Calculated properties

DFT-LDA gives S-site P (site 1 of 6) in W$_2$TaS$_6$ (space group Cm) (1 out of 30) (remark: doubtful: the average over energy may be far from the value at the Fermi level itself, and can even change the other way) a DOS within ~0.4 eV of E$_F$ of 0.345 states/eV per atom.

DFT (PBEsol) predicts that a neutral F interstitial in MnPbTeO6 (space group P312) (27-atom cell) (remark: not the ground state) has a total magnetization of the cell of 8 μ_B and a highest spin moment of any atom of 2.330 μ_B.